Computed values

1. WMoS4 (space group P-6m2): optB88-vdW volume 18.4 A^3/atom